First-principles data

## a W vacancy near the interface of h-BN on monolayer WSe2, 3.2 Å into the monolayer WSe2 from interface 2, at a site bonded to 6 Se
TASK results
remark: one site in one model; shallow levels aren't counted; includes a wider rearrangement of the stack; the carrier is trapped on other atoms nearby
most stable charge state for E<sub>F</sub> at the valence band maximum of monolayer WSe<sub>2</sub>: 0.00 e
lowest-energy charge state when the Fermi level is at the conduction band edge of the WSe<sub>2</sub> monolayer: -2 e

## Se vacancy with added 2 H near the interface of amorphous Al2O3 on monolayer WSe2, 1L-WSe<sub>2</sub> side of interface 1, defect-interface separation 1.6 Å
HSE06+D3(BJ) results
remark: one site in one model; shallow levels aren't counted; includes a wider rearrangement of the stack
most stable charge state for E<sub>F</sub> at the valence band maximum of monolayer WSe<sub>2</sub>: 2 e
lowest-energy charge state when the Fermi level is at the conduction band edge of the WSe<sub>2</sub> monolayer: -2 e